Calculated properties

Compound & Symmetry & Functional & Rigidity modulus [GPa] & Modulus of elasticity [GPa] \\
\hline
CsV3O8 & P21/m & r2SCAN+rVV10 & 21 & 53 \\
tetragonal Be1 Hg3 Se4 & I-42m & r2SCAN+rVV10 & 19 & 50 \\
low-temperature phase MnBi & P6₃/mmc & DFT-r2SCAN & 26 & 67 \\
ErNi2P2 & I4/mmm & r2SCAN+rVV10 & 95 & 241 \\
tetragonal Mg1 Mn1 Se2 & P-4m2 & DFT-r2SCAN & 16 & 45 \\
tetragonal La1 O1 P1 Zn1 & P4/nmm & r2SCAN+rVV10 & 48 & 120 \\
Cu2SiO3 & Cmc21 & DFT-r2SCAN & 16 & 45 \\
orthorhombic Ga1 Ge2 Mg6 & Immm & r2SCAN+rVV10 & 40 & 95 \\
orthorhombic Ba1 Ge2 & Pnma & r2SCAN+rVV10 & 21 & 53 \\
monoclinic Al1 O4 Ta1 & C2/m & DFT-PBEsol & 82 & 215 \\
cubic C1 Ru3 Th1 & Pm-3m & DFT-r2SCAN & 112 & 289 \\
1T-TiTe₂ & - & r2SCAN+rVV10 & 20 & 50 \\
monoclinic As2 Te3 & P2₁/c & r2SCAN+rVV10 & 13 & 31 \\
Ba2Y2Zn8O13 & P1 & DFT-r2SCAN & 34 & 94 \\
Sc2Si & Pnma & r2SCAN+rVV10 & 51 & 128 \\
rhombohedral As1 Ca2 Cl1 & R-3m & r2SCAN+rVV10 & 23 & 57 \\
orthorhombic Al1 Mg4 Sc3 & Immm & DFT-r2SCAN & 33 & 82 \\
cubic In12 La4 Pt1 & Im-3m & DFT-r2SCAN & 41 & 101 \\
orthorhombic Ga1 In1 S3 & Cmc2₁ & r2SCAN+rVV10 & 18 & 48 \\
HfTi2O & C2/c & DFT-r2SCAN & 75 & 195 \\
rhombohedral K₂Sn₂O₃ & R-3m & DFT-r2SCAN & 24 & 59 \\
Ag2AsSe3 & P-1 & DFT-r2SCAN & 9 & 25 \\
orthorhombic As1 Fe1 O4 & Imma & r2SCAN+U & 52 & 132 \\
ScHfN2 & R-3m & DFT-r2SCAN & 186 & 444 \\
MnGeO₃ ilmenite & - & r2SCAN+U & 70 & 186 \\
tetragonal Ga1 Hf1 Zn2 & P4/mmm & DFT-r2SCAN & 77 & 190 \\
tetragonal NdVO₄ & - & DFT-r2SCAN & 43 & 115 \\
rhombohedral Al1 Co3 Lu2 & R-3m & DFT-r2SCAN & 47 & 123 \\
orthorhombic Li1 O2 Ru1 & Pnnm & DFT-r2SCAN & 116 & 295 \\
ZrIrSi & Pnma & DFT-r2SCAN & 120 & 304 \\
orthorhombic perovskite LaGaO₃ & - & r2SCAN+rVV10 & 89 & 231 \\
monoclinic Cl1 Gd1 Mo1 O4 & C2/m & r2SCAN+U & 21 & 58 \\